| Compound | Symmetry | Case | Method | Remark | Magnetic ions' share of the states at the poorer edge of the gap by DMFT, taken as 0 if there is no gap or a wide band sets it [%] |
|---|---|---|---|---|---|
| tetragonal perovskite VPbO3 | - | double counting: following, kelvin: 300 | PBEsol+DMFT at 300 K | - | 79 |
| tetragonal Ni4Co | I4/m | double counting: fixed, kelvin: 600 | r²SCAN+DMFT at 600 K with a fixed double counting | - | 0.00 |
| tetragonal V3As2O9 | P4bm | double counting: following, kelvin: 600 | PBEsol+DMFT at 600 K with no U on the anions | - | 74 |
| orthorhombic Ir3CsO6 | Cmcm | double counting: following, kelvin: 600 | r²SCAN+DMFT at 600 K | - | 0.00 |
| tetragonal ThCo2KN2 | P42/mcm | double counting: following, kelvin: 600 | r²SCAN+DMFT at 600 K | - | 0.00 |
| half-Heusler FeTiSb | - | double counting: fixed, kelvin: 600 | r²SCAN+DMFT at 600 K with a fixed double counting | - | 0.00 |
| monoclinic AlPd5Fe3 | C2 | double counting: fixed, kelvin: 600 | r²SCAN+DMFT at 600 K with a fixed double counting | - | 0.00 |
| cubic Ta8Al8Nd3Sr13O48 | F-43m | double counting: following, kelvin: 600 | r²SCAN+DMFT at 600 K | 4f levels left out | 0.00 |